Computed values

We ran B2GP-PLYP-D3(BJ)//ωB97X-D3(BJ) on the gas-phase dissociative electron attachment e⁻ + SnCl2(OiPr) → SnCl2 + OiPr⁻ (remark: not checked against measurements) and found that its thermodynamic threshold (T = 0 K) is -0.36 eV. We ran PBE0-D3(BJ)//ωB97X-D3(BJ) on the gas-phase dissociative ionization e⁻ + RuClBr3 → RuBr3⁺ + Cl + 2 e⁻ (remark: not checked against measurements; a ground state's spin is unsure) and found that its thermodynamic threshold (T = 0 K) is 11.58 eV. We ran ωB97M-V//ωB97X-D3(BJ) on the gas-phase dissociative electron attachment e⁻ + TiCl2(NMe2)2 → TiCl2(NMe2) + NMe2⁻ (remark: not checked against measurements) and found that its thermodynamic threshold (T = 0 K) is 2.50 eV. We ran CCSD(T)//ωB97X-D3(BJ) on the gas-phase dissociative electron attachment e⁻ + Hdmap → CH3CH(CH2)OH⁻ + NMe2 (parent molecule: 1-dimethylamino-2-propanol) (remark: not checked against measurements) and found that its thermodynamic threshold (T = 0 K) is 2.84 eV. When the gas-phase dissociative ionization e⁻ + MoO(NMe2)2 → MoO(NMe2)⁺ + NMe2 + 2 e⁻ is calculated with PBE0-D3(BJ)//ωB97X-D3(BJ) (remark: not checked against measurements), the thermodynamic threshold (T = 0 K) is 10.25 eV. When the gas-phase dissociative ionization e⁻ + SiCl2Br → SiClBr⁺ + Cl + 2 e⁻ is calculated with r²SCAN-D4//ωB97X-D3(BJ) (remark: not checked against measurements), the thermodynamic threshold (T = 0 K) is 12.29 eV. We ran CCSD(T)//ωB97X-D3(BJ) on the gas-phase dissociative ionization e⁻ + Rh(O)H2 → RhH2 + O⁺ + 2 e⁻ (remark: not checked against measurements; a large triples correction) and found that its thermodynamic threshold (T = 0 K) is 17.00 eV. When the gas-phase EI fragmentation NOI + e⁻ → [NI]⁺ + O + 2e⁻ is calculated with CCSD(T)//ωB97X-D3(BJ) (remark: not checked against measurements), the thermodynamic threshold (T = 0 K) is 15.04 eV.